Calculations on GaIn3Sb4 at −2% strain with golden rule with model ε(q) on k·p from HSE with spin-orbit coupling, exact exchange interpolated by composition yield a base-10 logarithm of the direct electron Auger coefficient of -26.75 cm⁶/s. Calculations on Ga3InAs3Sb (ε = +1.7%) with VASP (HSE06, coarse mesh) yield a base-10 logarithm of the direct electron Auger coefficient of -26.88 cm⁶/s, a log10 of the direct Auger recombination coefficient for holes of -26.73 cm⁶/s and a height of the lowest X or L conduction-band minimum of 0.475 eV. Calculations on GaIn3As3P (ε = −1.8%) with golden rule with model ε(q) on k·p from HSE with spin-orbit coupling, exact exchange interpolated by composition yield a base-10 logarithm of the direct electron Auger coefficient of -29.80 cm⁶/s and a log10 of the direct Auger recombination coefficient for holes of -28.23 cm⁶/s. Calculations on GaInSb2 (ε = −0.3%) with VASP (HSE06, coarse mesh) yield a base-10 logarithm of the direct electron Auger coefficient of -26.44 cm⁶/s, a log10 of the direct Auger recombination coefficient for holes of -26.19 cm⁶/s and a height of the lowest X or L conduction-band minimum of 0.312 eV.